{"compound": "gaseous Ti(vinyl)Cl3", "system": "name: trichloro(vinyl)titanium", "method": "ωB97X-D3(BJ)", "Hirshfeld charge on the Ti atom [e]": 0.45, "Hirshfeld charge on the vinyl ligand [e]": -0.06, "Hirshfeld charge on each Cl atom [e]": -0.13}